formula	space group	system	functional	surface energy σ [J/m^2]
AsGa₃NSb	Imm2	(100) surface plane, 7.5 Å film	DFT (PBEsol)	0.41